At the r²SCAN level, LaBe₂N₂ (I4/mcm, #140) (spin-orbit: if heavy) shows a ρ(300 K) for 8 nm × 8 nm wire (r2SCAN, SOC-corrected where applicable) of 53.8 μΩ·cm.

According to r²SCAN, Ti₂Ni₂In (P4/mbm, #127) has a rigidity modulus of 73 GPa and a Young's modulus of 188 GPa.

At the r²SCAN level, Lu3HfCu4Sn4 (P-43m) shows a density of 9.57 g cm⁻³, a formation energy ΔEcp relative to the most competing phases of 7 meV/atom, an atomization energy per atom of 4.53 eV per atom and a density of states at the Fermi energy of 0.21 per eV per atom.

At the r²SCAN+rVV10 level, LaYIn₂Bi₂Sb₂ (Pm, #6) shows a magnetization M of 0.00 μB/atom.

At the HSE06 level, Sr4Bi3PaO12 (P-1) shows a ΔEf of -2.30 eV per atom.

At the r²SCAN level, Ti₁₀O₁₃N₃ (Cm, #8) shows a volume of 10.7 Å^3/atom.

At the r²SCAN+DMFT at 600 K with no U on the anions level, TiO (P-62m) (double counting: following, kelvin: 600, wavelength: 365) shows a PM-phase bandgap Eg in the DMFT calculation of optical spectra of 0.0 eV, a DMFT-calculated reflectivity R at λ = 365 nm of 62 %, an α_DMFT(λ = 365 nm) of 90.6 per μm, an optical spectral weight ratio SW_DMFT/SW_band (0.5 eV cutoff) of 83 %, a solar absorptivity of the planar metal surface from dynamical mean-field theory of 45 % and a DMFT-calculated visible light transmission (VLT) through a 10 nm metal layer of 20 %.

According to G0W0 with spin-orbit coupling, Na₃Li₂SbO₅ (C2/m, #12) has a theoretical Eg of 5.01 eV.

According to strained cells' levels (r²SCAN, without spin-orbit coupling), alpha-GeTe (temperature: 600, bands: hse06, carriers: electrons, doping: 19) has a CBM deformation potential E_def of 2.7 eV.

According to r²SCAN, Be₂ScTaO₆ (R-3, #148) (temperature: 300) has a lattice thermal conductivity κL in the c direction at 300 K from the phonon BTE with the r2SCAN functional of 11.03 W/m-K and a κ_lat/α_linear (r2SCAN, 300 K) of 3.44 MW/m.

According to Boltzmann equation in r²SCAN, vysotskite (PdS) (P42/m) has an off-diagonal fraction κOD/κL at 300 K (BTE, r2SCAN) of 0.68 %, an anisotropy factor κ_lat(max)/κ_lat(min) at T = 300 K from the BTE with the r2SCAN meta-GGA of 1.31, a smallest eigenvalue of the κL tensor at 300 K (r2SCAN-BTE) of 18.49 W/m-K, an average phonon broadening relative to mode frequency at 300 K from the BTE with the r2SCAN functional of 0.34 % and an average κL (r2SCAN, 300 K) of 22.36 W/m-K.

According to LDA, YTiGe (I4/mmm) has a K0 of 96 GPa.

According to r²SCAN, Tl₂GeTe₃ (Pnma, #62) has a theoretical Eg of 0.64 eV.

According to HSE06, HfVO₃ (R3c, #161) has a largest atom-resolved magnetic moment of 2.17 Bohr magnetons, a μ0M of 0.00 T and an energy advantage of parallel spin alignment over the best alternative arrangement of -37 meV per magnetic atom.

According to r²SCAN, Zn₂PbN (P6₃/mmc, #194) has a ΔEf of 0.21 eV per atom.

At the r²SCAN, from the Fermi surface level, Cu3Au-type Pd₃Sn shows a directionally averaged Drude plasma energy of 2.21 eV.

According to r²SCAN's bands fitted to HSE06's (with spin-orbit coupling), FeAsP (Pmn2₁, #31) (temperature: 900, bands: hse06, carriers: holes, doping: 19) has a band gap used in the calculation (HSE06 with spin-orbit coupling) of 1.37 eV.

According to Boltzmann equation in r²SCAN+U, with Hf's mass set to 24.3, Cu2MgHfO4 (Pnnm) (temperature: 300, mass of: Hf, mass: 24.3) has an average lattice thermal conductivity at 300 K (BTE, r2SCAN+U) with the atomic mass of one element changed of 12.27 W/m-K, a κL along the highest-κL direction with one element's mass modified (BTE, r²SCAN+U, 300 K) of 16.01 W/m-K, a lattice thermal conductivity along the least conductive direction at 300 K (BTE, r2SCAN+U, atomic mass of one element modified) of 10.04 W/m-K, a lattice thermal conductivity anisotropy ratio κ_max/κ_min at 300 K (BTE, r2SCAN+U, one element's mass changed) of 1.59, an average isotopically pure lattice thermal conductivity at 300 K (BTE, r2SCAN+U, atomic mass of one element modified) of 12.49 W/m-K and a mean relative phonon linewidth at 300 K (BTE, r2SCAN+U, one element's mass changed) of 1.92 %.

According to r²SCAN, Ca₃Mg(CO₃)₄ (P2₁, #4) has a volume of 11.6 Å^3/atom.

At the r²SCAN level, KBa₂Bi₂O₇ (I4/mmm, #139) shows a ΔEf of -1.88 eV per atom.

According to r²SCAN, TaW₃ (Imma, #74) has a ΔEf of -0.09 eV per atom.

At the an optimally tuned hybrid (PBE-based) level, YScO3 (P63cm) shows a tuned percentage of short-range HF exchange of 27.5 % and a spread of the Wannier function used for tuning of 1.20 Å².

At the perturbation theory (r²SCAN) level, TlScSe₂ (R-3m, #166) (temperature: 300, bands: hse06, carriers: electrons, doping: 19) shows a high-frequency dielectric constant used as input to AMSET of 8.9.

At the Meep, on r²SCAN with the gap of HSE06 level, AgCdAlTe₃ (C222₁, #20) shows a wire-grid PER at 248 nm of 41.6 dB and a wire-grid transmittance T at λ = 248 nm of 41 %.